{"formula": "a-InGaZnO₄ (low density, 5.53 g/cc)", "case": "Zn atom (with a share of the trapped electrons; neighbours O at 1.97, 2.06 and 2.09 Å; nearest metal In at 2.58 Å; 2.43 Å from the defect) at interstitial H (charge -1; as a hydroxyl; nearest metals Zn at 2.4 Å, Zn at 2.5 Å, Zn at 2.7 Å, In at 3.2 Å and Ga at 3.3 Å)", "xc": "r²SCAN", "remark": "such values missed their lab check; a learned potential made the glass; it may ionize in a larger cell; metals trap two of the electrons, and in HSE06 such forms are almost never as stable as charge +1; includes a lasting rearrangement of the glass", "C_Q (e²qQ/h) of ⁶⁷Zn [MHz]": 19.4, "η (EFG)": 0.52}